Simulation summary

With DFT (r2SCAN), we obtain for a Va_Al^0 center (6-fold site) in In6Al7 (space group No. 166) (26-atom cell, Al-rich) (remark: doubtful) a formation energy E_f of 0.46 eV. Calculations on NaAgC2 (space group P4/mmm) with HSEsol yield a bulk elastic modulus of 42 GPa. Calculations on Ba2SrZn3O6 (space group No. 5) with DFT (PBEsol) yield a transverse sound velocity vt of the polycrystalline aggregate of 2.434 km s⁻¹ and an elastic Debye temperature θD of 323.5 K. With TM, we obtain for a neutral Fe-on-Hf antisite in MgHfFe4 (space group F-43m) (24-atom cell, from the pure elements) (remark: doubtful: it includes the strain energy of another functional's geometry) a formation energy E_f of 1.97 eV. With GAM, we obtain for a Ca_Mg^0 center (12-fold site) in CaMg6Cu6 (space group No. 191) (39-atom cell) an average DOS within approximately ±0.4 eV of the Fermi level of 0.431 states/eV per atom. Calculations on Y2ScIn2 (space group P4/mbm) with r2SCAN+D3(BJ) yield an average DOS within approximately ±0.2 eV of the Fermi level of 0.776 states/eV per atom. Calculations on Sc2Sb2Se3Te3 (space group Cm) with HSE06+D3(BJ) yield a calculated VBM–CBM gap of 1.06 eV. With DFT (r2SCAN), we obtain for Pd3Pt3NiSn (space group Amm2) an average bond length from Pt to its 12 closest atoms of 2.777 Å. Calculations on CsCl2 (space group I4/mmm) with MACE-MPA-0 (machine-learned potential) yield a mean atomic volume of 42.9 Å3/atom. With hybrid DFT (HSE06), we obtain for a (101) slab of Mg2NbPd3 (space group No. 123) (8.5 Å film) a workfunction of 3.79 eV. With r2SCAN+D3(BJ)-ATM, we obtain for a B_i^0 center in Pd5HgAs (space group No. 123) (28-atom cell, from the pure elements) a formation energy E_f of 0.68 eV. Calculations on a (100) slab of Ca2Pd2Au3 (space group No. 12) (13.4 Å film) with vdW-DF3-opt1 yield an average DOS within approximately ±0.2 eV of the Fermi level of 0.372 states/eV per atom.